Calculated properties

Calculations on monoclinic Ca2Cu2Si (#15) with r2SCAN yield an average volume per atom of 19.5 Å³/atom.